Computed values

We ran r2SCAN on diffusion of interstitial fluorine in ruthenium metal in P63/mmc, No. 194 (highest saddle point on the [001] migration path, F adjacent to 3 Ru) and found that its shortest F-Ru interatomic distance is 1.90 Å, its d(F–nearest ideal Ru site) is 1.56 Å and its F hop length is 1.27 Å.